DFT results

CaTa4O8 (Cm, #8) was studied in r²SCAN, where its elastic constant (C44) equals 117 GPa, its elastic constant (C55) equals 128 GPa, its elastic constant (C66) equals 119 GPa, its elastic constant (C15) equals -34.0 GPa, its elastic constant (C25) equals -5.0 GPa and its elastic constant (C35) equals -30.2 GPa.

Within r²SCAN+rVV10, C4H12N2O13Sr2 (P-1, #2) is found to have an elastic constant (C24) of 1.3 GPa, an elastic constant (C25) of 3.0 GPa, an elastic constant (C26) of 4.1 GPa, an elastic constant (C34) of -6.3 GPa, an elastic constant (C35) of 16.2 GPa and an elastic constant (C36) of 0.9 GPa.